DFT results

With RPBE at r2SCAN's lattice, we obtain for Si on the Hf site paired with Ba on the Hf site in monoclinic hafnia (P21/c, No. 14) (C1 geometry, q = -2) an interatomic distance d_Si–O from the defect Si, averaged over 2 adjacent O atoms of 1.666 Å.